First-principles data

Task: estimate the r²SCAN result for V3Ni12Al in P-6m2, #187.
Answer: V 3d partial density of states at the Fermi level per eV per V atom 1.15, Ni 3d partial density of states at the Fermi level per eV per Ni atom 0.34 and Al 3p partial density of states at the Fermi level per eV per Al atom 0.24

Task: estimate the r²SCAN result for Ta3AuC2 in P63/mmc.
Answer: Ta 5d partial density of states at the Fermi level per eV per Ta atom 0.42, Au 5d partial density of states at the Fermi level per eV per Au atom 0.15 and C 2p partial density of states at the Fermi level per eV per C atom 0.083

Task: estimate the r²SCAN result for Ca3Ni2Si3 in Cmcm, #63.
Answer: Ca 3d partial density of states at the Fermi level per eV per Ca atom 0.43, Ni 3d partial density of states at the Fermi level per eV per Ni atom 0.50 and Si 3p partial density of states at the Fermi level per eV per Si atom 0.58

Task: estimate the r²SCAN result for Mn3Fe5 in Cmmm, #65.
Answer: Mn 3d partial density of states at the Fermi level per eV per Mn atom 0.45 and Fe 3d partial density of states at the Fermi level per eV per Fe atom 0.59

Q: What does r²SCAN give for RhPd3 in I4/mmm, #139?
A: The Rh 4d partial density of states at the Fermi level per eV per Rh atom is 1.16 and the Pd 4d partial density of states at the Fermi level per eV per Pd atom is 0.68.

Q: What does r²SCAN give for Ce5AgSn3 in P63/mcm, #193?
A: The Ce 5d partial density of states at the Fermi level per eV per Ce atom is 0.34, the Ce 4f partial density of states at the Fermi level per eV per Ce atom is 0.81, the Ag 4d partial density of states at the Fermi level per eV per Ag atom is 0.014, the Sn 5s partial density of states at the Fermi level per eV per Sn atom is 0.003 and the Sn 5p partial density of states at the Fermi level per eV per Sn atom is 0.14.

Q: What does r²SCAN give for Ba2Au3Zn4Sn in P-4m2?
A: The Ba 5d partial density of states at the Fermi level per eV per Ba atom is 0.92, the Au 5d partial density of states at the Fermi level per eV per Au atom is 0.067, the Zn 3d partial density of states at the Fermi level per eV per Zn atom is 0.007, the Sn 5s partial density of states at the Fermi level per eV per Sn atom is 0.047 and the Sn 5p partial density of states at the Fermi level per eV per Sn atom is 0.60.

Task: estimate the r2SCAN+rVV10 result for Sr2SnGeN in P21/m.
Answer: Sr 4d partial density of states at the Fermi level per eV per Sr atom 0.22, Sn 5s partial density of states at the Fermi level per eV per Sn atom 0.011, Sn 5p partial density of states at the Fermi level per eV per Sn atom 0.27, Ge 4s partial density of states at the Fermi level per eV per Ge atom 0.029, Ge 4p partial density of states at the Fermi level per eV per Ge atom 0.25 and N 2p partial density of states at the Fermi level per eV per N atom 0.12

Task: estimate the r²SCAN result for Sc4Ge2N in I4/mmm, #139.
Answer: Sc 3d partial density of states at the Fermi level per eV per Sc atom 1.08, Ge 4s partial density of states at the Fermi level per eV per Ge atom 0.008, Ge 4p partial density of states at the Fermi level per eV per Ge atom 0.12 and N 2p partial density of states at the Fermi level per eV per N atom 0.053

Task: estimate the r²SCAN result for Rh2CuB in Cmcm.
Answer: Rh 4d partial density of states at the Fermi level per eV per Rh atom 1.02, Cu 3d partial density of states at the Fermi level per eV per Cu atom 0.34 and B 2p partial density of states at the Fermi level per eV per B atom 0.10

Q: What does r²SCAN give for Sr2Rh6As5 in I4/mmm, #139?
A: The Sr 4d partial density of states at the Fermi level per eV per Sr atom is 0.32, the Rh 4d partial density of states at the Fermi level per eV per Rh atom is 0.48, the As 4s partial density of states at the Fermi level per eV per As atom is 0.051 and the As 4p partial density of states at the Fermi level per eV per As atom is 0.31.

Task: estimate the r²SCAN result for TiPd5Ag2 in I4/mmm.
Answer: Ti 3d partial density of states at the Fermi level per eV per Ti atom 1.10, Pd 4d partial density of states at the Fermi level per eV per Pd atom 0.17 and Ag 4d partial density of states at the Fermi level per eV per Ag atom 0.061

Task: estimate the r²SCAN result for YScMo2 in P4mm, #99.
Answer: Y 4d partial density of states at the Fermi level per eV per Y atom 0.92, Sc 3d partial density of states at the Fermi level per eV per Sc atom 0.76 and Mo 4d partial density of states at the Fermi level per eV per Mo atom 0.65

Q: What does r²SCAN give for neptunium hexaboride in Pm-3m, #221?
A: The Np 6d partial density of states at the Fermi level per eV per Np atom is 0.21, the Np 5f partial density of states at the Fermi level per eV per Np atom is 1.20 and the B 2p partial density of states at the Fermi level per eV per B atom is 0.049.

Task: estimate the r²SCAN result for Y2Ru2In in P4/mbm, #127.
Answer: Y 4d partial density of states at the Fermi level per eV per Y atom 0.36, Ru 4d partial density of states at the Fermi level per eV per Ru atom 0.80, In 5s partial density of states at the Fermi level per eV per In atom 0.023 and In 5p partial density of states at the Fermi level per eV per In atom 0.29

Task: estimate the r²SCAN result for Mg5TiIn2 in Amm2, #38.
Answer: Ti 3d partial density of states at the Fermi level per eV per Ti atom 1.12, In 5s partial density of states at the Fermi level per eV per In atom 0.036 and In 5p partial density of states at the Fermi level per eV per In atom 0.37